Simulation summary

- low-density a-InGaZnO₄ (ρ = 5.53 g/cm³), In atom (neighbours O at 2.07, 2.07, 2.08 and 2.10 Å; nearest metal Zn at 3.09 Å; 2.3 Å from the defect) at an O vacancy with one H 3.2 Å away (charge 0; as H on metal; the missing O was bonded to 3 In and 1 Ga; the metals nearest to the vacant site are In at 1.9 Å, Zn at 2.1 Å, In at 2.3 Å, Ga at 3.0 Å and Ga at 3.5 Å): LAK on r²SCAN geometries (remark: a learned potential made the glass; this form is never the stable one in HSE06) s contribution to the local spin moment in the PAW sphere 0.013 electrons, p contribution to the atom's net spin in its projector augmented-wave (PAW) sphere 0.003 electrons, local d spin magnetization in the PAW sphere 0.002 electrons